| Crystal | System | Method | Remark | Potential energy (relative to the slab at rest and the projectile far away) [eV] |
|---|---|---|---|---|
| single-layer MoS2 | one impact of a neutral 25 eV C atom, incident along the normal, on a line that passes 1.44 Å from S at the top and 1.89 Å from S at the top, slab at 0 K, at the moment of the greatest force on the projectile | PBEsol on r2SCAN geometries | not checked against measurements; one trajectory, not a mean | 0.64 |
| Si(100)-(2×1):F with one F per dimer Si atom | one impact of a neutral 25 eV Cl atom, incident along the normal, on a line that passes 1.31 Å from Si 2.5 Å below the top and 0.63 Å from Si 3.9 Å below the top, slab at 0 K, at the moment of the greatest force on the projectile | DFT (r2SCAN) | not checked against measurements; one trajectory, not a mean | 10.99 |
| fluorinated monoclinic HfO2(-111), with 18.3 F per nm² | one impact of a neutral 35 eV Ar atom, incident along the normal, aimed at a point 0.1 Å from the highest atom, which is F, on a line that passes 0.08 Å from F 1.8 Å above the top and 0.69 Å from Hf at the top, slab at 0 K, at the moment of the greatest force on the projectile | RPBE on r2SCAN geometries | not checked against measurements; one trajectory, not a mean | 16.96 |
| freestanding monolayer h-BN | one impact of a neutral 15 eV Ar atom, incident along the normal, aimed at a point 0.1 Å from the highest B atom, on a line that passes 0.10 Å from B at the top and 1.38 Å from N at the top, slab at 0 K, at the moment of the greatest force on the projectile | DFT (r2SCAN) | not checked against measurements; one trajectory, not a mean | 8.72 |